When a Sn dopant on a Si site in B27 titanium monosilicide (1/16 substitution) is calculated with PBEsol, the substitution energy E_sub is 1.91 eV. When an Al dopant on a Si site in Si2 Ta1 Ti1 (P6̄m2) (1/18 substitution) is calculated with r2SCAN, the substitution energy E_sub is 0.09 eV. When a Ca dopant on an Y site in Ru2 Si2 Y1 (I4/mmm) (1/5 substitution) is calculated with r2SCAN, the substitution energy E_sub is 1.09 eV. We ran PBE on a Sn dopant on a Cr site in chromium dihydride (CrH₂) (Fm3̄m) (1/8 substitution) (remark: not the ground state) and found that its substitution energy E_sub is 2.72 eV.